crystal	space group	system	functional	remark	result
EuZnSbF	P4/nmm	-	HSE06	-	net spin moment 1.75 Bohr magnetons per atom
BaRhO₆Br	P312, No. 149	-	MACE-MPA-0+D3(BJ) (machine-learned potential)	-	mean atomic volume 15.6 Å³/atom
CsRb₂CdF₅	Immm, No. 71	-1.5% (100) biaxial strain	r2SCAN	-	electron effective mass 0.50 m_e
HfSi₃C₄	Amm2, No. 38	-	PBEsol	-	B_0 192 GPa
AuSbAs	P213	-	PBEsol	-	average DOS within approximately ±0.4 eV of the Fermi level 0.395 states/eV per atom; arithmetic mean of the Voigt and Reuss shear moduli 29.45 GPa; aggregate Young's modulus Y (VRH) 80.14 GPa; elastic stiffness coefficient c11 150.3 GPa; elastic stiffness coefficient c12 68.65 GPa; elastic stiffness coefficient c44 23.61 GPa
W₂Zr₃N₅	P-6m2, No. 187	-	r2SCAN	-	theoretical density 10.38 g/cm3; nearest-neighbor distance averaged over all atoms 2.214 Å; unit cell dimension a 2.981 Å; lattice parameter c 14.79 Å; average of the 6 shortest interatomic distances from the Zr site 2.347 Å
CdMg₂S₂Se	R3m, No. 160	-	PBEsol	-	B_0 55 GPa
AgCu₆	R-3m, No. 166	-	BEEF-vdW	-	average DOS within approximately ±0.2 eV of the Fermi level 0.317 states/eV per atom
ordered Hg₀.₂Mg₀.₄Zn₀.₄Se₀.₂Te₀.₈	Cm, No. 8	+2% (010) biaxial strain	PET-OMAD-S (machine-learned potential)	-	mean atomic volume 30.8 Å³/atom
Mg₂PdAl	P4/mmm, No. 123	uniaxially strained by -3.6% along [100]	EAM (force field)	-	mean atomic volume 18.5 Å³/atom
Mo₃PtS₄Te₄	P2/m, No. 10	-	rev-vdW-DF2	-	mean atomic volume 24.9 Å³/atom
CoMn2TaO6	P1	-	PBEsol	-	Debye temperature derived from elastic moduli 397.5 K
Li₃MgRu₄Zn₄	Cm, No. 8	-	SevenNet-l3i5 (machine-learned potential)	-	mean atomic volume 13.2 Å³/atom
corundum-type indium(III) oxide	-	[1-100]–[11-20] shear strain: +4.5%	HLE16	doubtful	harmonic mean of the directional hole effective masses 1.955 m_e
Nb2AlW12	I4/m	+1.5% shear strain between [110] and [001]	PBEsol	-	average DOS within approximately ±0.4 eV of the Fermi level 0.562 states/eV per atom; elastic strain energy 1.364 meV per atom; shearing stress 1.836 GPa
LaIn₂BiSe₄	P2/m, No. 10	+2.4% (010) biaxial strain	r2SCAN	-	median optical transition energy 3.124 eV; elastic strain energy 7.155 meV per atom; average in-plane stress (tensile positive) 1.550 GPa